Simulation summary

We ran GGA-PBE on a film, in (11-20) orientation, of GeTe (about 8 Å thick, with Cd for the outermost Ge) and found that its electron affinity is 4.4 eV. We ran TPSS on the (11-20) surface plane of α-AlLiO2 (12.7 Å film) and found that its electron affinity is 2.1 eV. We ran GGA-PBE on the (0001) surface of SrCd2As2 in P-3m1 (7.3 Å film) and found that its electron affinity is 4.1 eV. We ran GGA-PBEsol on the (110) surface of YSc4N5 in I4/m (10.2 Å film) and found that its electron affinity is 3.4 eV.